First-principles data

Formula; Symmetry; Case; Theory; Remark; Result
PbCdSSe; P3m1; -; GGA-PBE; -; hole eff. mass (directional harmonic avg.) 0.511 m0
monoclinic Se5O; C2; -; PBE+rVV10L; -; average electron effective mass 0.38 m0
tetragonal RuMoTi2; P4/mmm; -; MACE-MPA-0 (machine-learned potential); -; "G_Hill 56.68 GPa; modulus of elasticity (Hill average) 153.0 GPa; c11 310.7 GPa; c12 115.8 GPa; c13 96.17 GPa; c33 292.2 GPa"
ScGe2SbTe5; P3m1; +2% biaxial strain in the (0001) plane; rev-vdW-DF2; -; strain component in the direction normal to (0001) -1.628 %
hexagonal Ge3Si; P63mc; -; GGA-PBEsol; without LO-TO splitting; highest phonon wavenumber at q = 0 (without LO–TO splitting) 395 cm-1
tetragonal Zn4MgS5; I-4; -; HSE06@PBE; -; calculated bandgap 3.53 eV
cubic K2SiF6; Fm-3m; +1.6% uniaxial strain along [001], other dimensions held; r2SCAN+D3(BJ); -; average electron effective mass 0.58 m0
tetragonal V2LaLiO7; I-4m2; uniaxial strain ∥ [110]: +1%; r²SCAN; -; "length of lattice vector a 3.686 Å; lattice parameter c 19.01 Å; calculated density 4.627 g/cm³; average nearest-neighbor distance 1.906 Å; shortest La–neighbor distance in the first coordination shell 2.592 Å; longest center-to-vertex distance in the La coordination polyhedron 2.670 Å"